First-principles data

Fe2SiO4 (R3m), (11-20) surface by r2SCAN -> E_vac − E_VBM 4.68 eV
Rb2CuTaS4 (Fddd), (001) surface by r2SCAN+rVV10 -> E_vac − E_VBM 4.52 eV
diamond-cubic Ge (Fd-3m), (100) surface by r2SCAN -> E_vac − E_VBM 4.83 eV [measured: Ge (Fd-3m): ionisation energy = 4.8 eV (vacuum-cleaved surface)]
Cs2BaNb2O7 (Fmm2), (100) surface by r2SCAN -> E_vac − E_VBM 3.33 eV
Cs2SnP2 (Ibam), (010) surface by r2SCAN+rVV10 -> E_vac − E_VBM 2.62 eV
ilmenite-type magnesium metagermanate (0001) by r2SCAN -> E_vac − E_VBM 5.84 eV
V3Si2O8 (P21/c), (100) surface by r2SCAN+rVV10 -> E_vac − E_VBM 4.90 eV
takedaite (calcium orthoborate), (0001) surface by r2SCAN -> E_vac − E_VBM 5.46 eV
layered α-lithium aluminate (10-14) by r2SCAN+rVV10 -> E_vac − E_VBM 6.21 eV
monoclinic Ca5Si2N6 (11-2) (C2/m) by r2SCAN -> E_vac − E_VBM 2.79 eV
triclinic Nb2Y5O12 (001) (P-1) by r2SCAN -> E_vac − E_VBM 4.09 eV
orthorhombic MgCa3Se4 (021) (Cmmm) by r2SCAN+rVV10 -> E_vac − E_VBM 5.11 eV